Simulation summary

* K3Na3H4F2 [Cm]: HSE06 hybrid DFT reciprocal of the direction-averaged inverse hole effective mass 4.907 m0
* tetragonal Cu2ZnI4 [#111]: r2SCAN meta-GGA average high-frequency dielectric constant 5.073, directionally averaged long-wavelength refractive index 2.252
* tetragonal ordered CsNaSe0.5Te0.5 [#99]: HSE06 hybrid DFT calculated VBM–CBM gap 2.82 eV
* monoclinic GaSeI [#12]: DD-r2SCANH calculated VBM–CBM gap 2.73 eV